With HSE06, we obtain for the Sr<sub>8</sub>Bi<sub>4</sub>OF<sub>2</sub> (103) surface (I4/mmm) (terminated by Sr over F, from the bulk band edges) a VBM depth below vacuum of 2.54 eV.
Calculations on the (110) surface of MgCd3Te4 (P-43m) (ending in Cd2Te2 over MgCdTe2, from the bulk band edges) with HSE06 yield a VBM depth below vacuum of 5.97 eV.
Calculations on the Cu<sub>2</sub>ZnO<sub>4</sub> (100) surface (Fd-3m) (terminated by half a layer of Zn over 2 O, from the bulk band edges) with r2SCAN yield a VBM depth below vacuum of 6.10 eV.
With r2SCAN+rVV10, we obtain for the Rb<sub>3</sub>BAs<sub>2</sub> (001) surface (C2/c) (terminated by Rb over As, from the bulk band edges) a VBM depth below vacuum of 2.37 eV.
Calculations on the SnV<sub>4</sub>S<sub>8</sub> (210) surface (F-43m) (terminated by S over S (out of 3 S), V, 2 S (out of 3 S), V and Sn, from the bulk band edges) with HSE06 yield a VBM depth below vacuum of 6.04 eV.
Calculations on the scheelite-type KTcO<sub>4</sub> (101) surface (terminated by K over O, from the bulk band edges) with r2SCAN yield a VBM depth below vacuum of 6.94 eV.
Calculations on the K<sub>3</sub>HSe<sub>2</sub>O<sub>8</sub> (20-1) surface (C2/c) (terminated by half a layer of H over O, from the bulk band edges) with r2SCAN yield a VBM depth below vacuum of 7.48 eV.
Calculations on the (100) surface of Rb2NaMoF6 (Fm-3m) (ending in half a plane of Rb over F, from the bulk band edges) with HSE06 yield a VBM depth below vacuum of 3.88 eV.
In the lab, HgS (phase not stated) shows an ionisation energy of 5.9 eV (photoelectric threshold). With r2SCAN+rVV10, we obtain for the (10-12) surface of cinnabar (HgS) (P3221) (ending in S over Hg, from the bulk band edges) a VBM depth below vacuum of 6.11 eV.
With HSE06, we obtain for the Cd<sub>3</sub>Se<sub>2</sub>S (010) surface (Cc) (terminated by Cd<sub>2</sub>SeS over Cd<sub>2</sub>Se<sub>2</sub>, from the bulk band edges) a VBM depth below vacuum of 6.35 eV.
Calculations on the (001) surface of Gd2Si2O7 (P21/c) (ending in O over O and GdO2, from the bulk band edges) with HSE06 yield a VBM depth below vacuum of 7.61 eV.
Calculations on the (11-2) surface of Cu2CdSiSe3S (Cm) (ending in Cu over S, from the bulk band edges) with r2SCAN yield a VBM depth below vacuum of 5.17 eV.
With r2SCAN+rVV10, we obtain for the BaB<sub>2</sub>S<sub>4</sub> (10-14) surface (R-3c) (terminated by S over Ba, from the bulk band edges) a VBM depth below vacuum of 6.26 eV.
With HSE06, we obtain for the SrAg<sub>2</sub>SnSe<sub>2</sub>S<sub>2</sub> (001) surface (C2) (terminated by half a layer of Sr over Se, Ag and SnS, from the bulk band edges) a VBM depth below vacuum of 3.85 eV.
With HSE06, we obtain for the (10-10) surface of Bi<sub>3</sub>(TeO<sub>6</sub>)(BO<sub>3</sub>) (P6<sub>3</sub>) (terminated by 2 O over O, from the bulk band edges) a VBM depth below vacuum of 7.40 eV.
With r2SCAN+rVV10, we obtain for the C<sub>12</sub>H<sub>22</sub>CaO<sub>14</sub> (201) surface (C2) (terminated by H (out of HO) over O, HO (out of H<sub>3</sub>O), H<sub>2</sub>C<sub>2</sub>, 2 H (out of H<sub>3</sub>O), HC<sub>2</sub>, O (out of HO) and O, from the bulk band edges) a VBM depth below vacuum of 7.64 eV.